Computed values

When ordered In0.5Ga0.25Al0.25Sb (space group Cm) (under biaxial strain of +4.5% in the (001) plane, other dimensions fixed) is calculated with DFT-LDA, the strain energy is 40.78 meV atom⁻¹ and the average in-plane stress (tensile positive) is 4.279 GPa.
When As2In4NP (space group Cm) (under biaxial strain of +2.4% in the (001) plane, other dimensions fixed) is calculated with DFT-LDA, the strain energy is 12.72 meV atom⁻¹ and the average in-plane stress (tensile positive) is 3.411 GPa.